Simulation summary

compound  space group  case  functional  result
Cs2KRbAu4Se4  Imm2  +2% uniaxial strain along [100]  DFT (r2SCAN)  energy difference ΔE with respect to the unstrained lattice 1.466 meV per atom; longitudinal stress in uniaxial tension (+) or compression (−) 0.659 GPa
NbRhGe  F-43m, no. 216  +1.5% uniaxial strain along [110], other dimensions held  DFT (PBEsol)  energy difference ΔE with respect to the unstrained lattice 3.282 meV per atom; longitudinal stress in uniaxial tension (+) or compression (−) 4.420 GPa
Ca₃SnF₂  Cmcm, no. 63  +1.6% biaxial strain in the (001) plane, other dimensions held  DFT (PBEsol)  energy difference ΔE with respect to the unstrained lattice 3.322 meV per atom; half-trace of the in-plane stress tensor (compression negative) 1.438 GPa
KRbLaYTe₄  P2/m, no. 10  +0.8% biaxial strain in the (001) plane  SOGGA  energy difference ΔE with respect to the unstrained lattice 0.725 meV per atom; half-trace of the in-plane stress tensor (compression negative) 0.411 GPa
GeSiN₂O  Cm, no. 8  +0.5% biaxial strain in the (001) plane  PET-MAD-S 1.6 (machine-learned potential)  energy difference ΔE with respect to the unstrained lattice 0.508 meV per atom; half-trace of the in-plane stress tensor (compression negative) 1.317 GPa
4H-SiC  P63mc  +3% biaxial strain in the (10-10) plane, other dimensions held  DFT (r2SCAN)  energy difference ΔE with respect to the unstrained lattice 32.56 meV per atom; half-trace of the in-plane stress tensor (compression negative) 15.91 GPa
H₂HgNCl  Pmma, no. 51  -0.5% uniaxial strain along [010]  rVV10  energy difference ΔE with respect to the unstrained lattice 0.024 meV per atom; longitudinal stress in uniaxial tension (+) or compression (−) -0.099 GPa
InAl₂NP₂  Imm2, no. 44  +1.5% biaxial strain in the (001) plane  PET-OMat-S (machine-learned potential)  energy difference ΔE with respect to the unstrained lattice 3.094 meV per atom; half-trace of the in-plane stress tensor (compression negative) 1.773 GPa
In₂GaTe₂Se  P-3m1, no. 164  +3% biaxial strain in the (11-20) plane  optPBE-vdW  energy difference ΔE with respect to the unstrained lattice 9.468 meV per atom; half-trace of the in-plane stress tensor (compression negative) 1.843 GPa
HgZn4Te5  R3m  -1.5% uniaxial strain along [1-100]  DFT (r2SCAN)  energy difference ΔE with respect to the unstrained lattice 1.241 meV per atom; longitudinal stress in uniaxial tension (+) or compression (−) -0.881 GPa
BaMgB₂O₅  C2, no. 5  -0.5% biaxial strain in the (100) plane  DFT (r2SCAN)  energy difference ΔE with respect to the unstrained lattice 0.236 meV per atom; half-trace of the in-plane stress tensor (compression negative) -0.573 GPa
hexagonal zinc monoselenide  -  +2% uniaxial strain along [1-100]  DFT (PBEsol)  energy difference ΔE with respect to the unstrained lattice 1.811 meV per atom; longitudinal stress in uniaxial tension (+) or compression (−) 1.550 GPa
cubic cerium(IV) oxide  -  -0.8% biaxial strain in the (001) plane  DFT (r2SCAN)  energy difference ΔE with respect to the unstrained lattice 2.605 meV per atom; half-trace of the in-plane stress tensor (compression negative) -3.328 GPa
EuC2  I4/mmm  +1% biaxial strain in the (001) plane  PET-OMat-S (machine-learned potential)  energy difference ΔE with respect to the unstrained lattice 1.534 meV per atom; half-trace of the in-plane stress tensor (compression negative) 1.458 GPa
CdBe3S3Se  Pmm2  -3% uniaxial strain along [100]  DFT (PBEsol)  energy difference ΔE with respect to the unstrained lattice 6.225 meV per atom; longitudinal stress in uniaxial tension (+) or compression (−) -3.843 GPa
vacancy-ordered double perovskite rubidium hexabromostannate(IV)  Fm-3m, no. 225  +2.25% biaxial strain in the (001) plane  DFT (PBEsol)  energy difference ΔE with respect to the unstrained lattice 1.538 meV per atom; half-trace of the in-plane stress tensor (compression negative) 0.328 GPa
B₃As₂Sb  Imm2, no. 44  +1.5% uniaxial strain along [010]  TM  energy difference ΔE with respect to the unstrained lattice 2.706 meV per atom; longitudinal stress in uniaxial tension (+) or compression (−) 3.895 GPa
rhombohedral Al4C3  R-3m  -1.5% uniaxial strain along [1-100], other dimensions held  DFT (r2SCAN)  energy difference ΔE with respect to the unstrained lattice 2.907 meV per atom; longitudinal stress in uniaxial tension (+) or compression (−) -5.493 GPa
Ca₂PF  Pmmn, no. 59  +3% biaxial strain in the (001) plane  DFT (r2SCAN)  energy difference ΔE with respect to the unstrained lattice 12.30 meV per atom; half-trace of the in-plane stress tensor (compression negative) 2.929 GPa
InAlPAs  Pmm2, no. 25  -1.5% uniaxial strain along [001]  DFT (PBEsol)  energy difference ΔE with respect to the unstrained lattice 0.983 meV per atom; longitudinal stress in uniaxial tension (+) or compression (−) -0.857 GPa
Ag₂InBS₄  I-4, no. 82  +3% biaxial strain in the (001) plane  rMS-RPBEl  energy difference ΔE with respect to the unstrained lattice 6.784 meV per atom; half-trace of the in-plane stress tensor (compression negative) 1.749 GPa
MgCdZn₃S₅  R3m, no. 160  -1% uniaxial strain along [1-100]  DFT (r2SCAN)  energy difference ΔE with respect to the unstrained lattice 0.492 meV per atom; longitudinal stress in uniaxial tension (+) or compression (−) -0.737 GPa
Ti₂Pt₂S₃Se₅  Pm, no. 6  +0.75% uniaxial strain along [001]  r²SCAN+D3(BJ)  energy difference ΔE with respect to the unstrained lattice 0.065 meV per atom; longitudinal stress in uniaxial tension (+) or compression (−) 0.199 GPa
Cs₂SeCl₄Br₂  I4/mmm, no. 139  +1.5% biaxial strain in the (001) plane  DFT (r2SCAN)  energy difference ΔE with respect to the unstrained lattice 0.832 meV per atom; half-trace of the in-plane stress tensor (compression negative) 0.262 GPa